First-principles data

The reaction Si2H6(g) → SiH3* + SiH3* (dissociative adsorption; the two halves go to the two atoms of one dimer) at whichever two nearby dimer atoms give the lowest path (bare Ge and bare Ge) on clean Si(001)-2×1, with its top three layers of Ge (2.36 nm² cell) was studied in transition-state theory on rev-vdW-DF2//r2SCAN+rVV10 (remark: r2SCAN+rVV10 missed its lab check on barriers), where its log10 k (s⁻¹) for barrier crossing from the adsorbed state, 800 °C equals 7.3 and its log10 k (s⁻¹) for barrier crossing from the adsorbed state, 1000 °C equals 8.1.